Q: What does PBEsol give for the neutral S vacancy (site 3 of 3) in AlCrLa3S7 (#173) (24-atom supercell) (remark: doubtful: the moment doesn't fit the electron count, so bands are partly filled on this k-mesh)?
A: The total magnetic moment per cell is 7.5 μB and the highest spin moment of any atom is 3.169 μB.

Task: estimate the BLYP result for Sb substituting for Si in Ba2SiS4 (Ama2) (1 in 4).
Answer: total magnetic moment per cell 1 μB and highest spin moment of any atom 0.180 μB

Task: estimate the EV93 result for Sc incorporated on the Zr sublattice in Sn2ZrO6 (#162) (1 in every 6 substituted).
Answer: total magnetic moment per cell 1.002 μB and highest spin moment of any atom 0.059 μB

Task: estimate the LDA result for Sb incorporated on the Si sublattice in silicon(IV) oxide (#122) (1 in every 16 substituted).
Answer: total magnetic moment per cell 1 μB and highest spin moment of any atom 0.187 μB

Q: What does r2SCAN give for In incorporated on the Sr sublattice in distrontium stannate (#64) (1 in every 8 substituted)?
A: The total magnetic moment per cell is 1 μB and the highest spin moment of any atom is 0.173 μB.

Task: estimate the r2SCAN result for the neutral Y vacancy (site 2 of 2) in Y2SiMoO8 (#5) (24-atom supercell).
Answer: total magnetic moment per cell 3 μB and highest spin moment of any atom 0.628 μB

Task: estimate the PBEsol result for a Sb substitutional in hcp cobalt metal (1 in every 36 substituted) (remark: doubtful).
Answer: total magnetic moment per cell 53.8 μB

Q: What does r2SCAN give for a neutral Cu interstitial in Al5PAs2Sb2 (R3m) (40-atom cell) (remark: doubtful: the moment doesn't fit the electron count, so bands are partly filled on this k-mesh)?
A: The total magnetic moment per cell is 0.556 μB and the highest spin moment of any atom is 0.060 μB.